Formula; Space group; Theory; Total magnetic moment per atom [μ_B/atom]
AuTl; P63/mmc; r²SCAN; 0.00
AgUF6; P42/m; r²SCAN; 0.00
La2Co2Ni2P3; I-4m2; r²SCAN; 0.00
LaNi2P2; I4/mmm; r²SCAN; 0.00
GdPt4In; F-43m; PBE; 0.00
Y6FeTe2; P-62m; PBEsol; 0.05
Ni3Mn2TiO8; Cm; r2SCAN+U; 0.14
Ti3NiB2; Amm2; r²SCAN; 0.00
SrCaCuO3; Imm2; r²SCAN; 0.00
NaLiZnSi; F-43m; r²SCAN; 0.00
LiAsSe2; P21/c; r²SCAN; 0.00
KTcCuH9; Amm2; PBE; 0.00
(N3S4)(NO3); Fmm2; r2SCAN+D4; 0.00
Ni2In-type SrF2; P63/mmc; r²SCAN; 0.00
RbAg5S3; P4/nbm; r2SCAN+rVV10; 0.00
YHfF7; Ama2; r²SCAN; 0.00